DFT results

According to DFT (r2SCAN), an O atom (bonded to 4 In; 3.98 Å from the defect) at an O vacancy (charge 0; the missing O was bonded to 1 In and 3 Zn; nearest metals In at 1.9 Å, Zn at 2.0 Å, Zn at 2.3 Å, Zn at 2.4 Å and In at 2.9 Å) in amorphous In-Zn mixed oxide with a molar In-to-Zn ratio of 1:1 (remark: such values missed their lab check; a learned potential made the glass; it may ionize in a larger cell) has a ¹⁷O NMR quadrupolar coupling parameter C_Q of 2.45 MHz and a η (EFG) of 0.64.